At the DFT (r2SCAN) level, an O atom (bonded to 4 In; 3.49 Å from the defect) at interstitial H (charge -1; as a hydroxyl; nearest metals In at 2.3 Å, In at 2.6 Å, In at 2.7 Å, In at 2.8 Å and In at 3.0 Å) in amorphous In₂O₃ (a-In₂O₃) (remark: not checked against measurements; a learned potential made the glass; it may ionize in a larger cell; metals trap two of the electrons, and in HSE06 such forms are almost never as stable as charge +1; includes a lasting rearrangement of the glass; without the cell's charged background, about 0.2 eV higher per unit of positive charge; with the core hole its sign may differ) shows an initial-state oxygen 1s core-electron binding energy minus its mean value in the film without defects of -0.21 eV and a defect-induced initial-state shift in the O 1s binding energy of the same atom of -0.17 eV.
According to DFT (r2SCAN), diffusion of the Ru vacancy along the Σ5 (310)[001] symmetric tilt grain boundary in CsCl-type RuAl (remark: not checked against measurements) has a segregation energy relative to the same defect in bulk RuAl (negative = favourable) of -0.90 eV.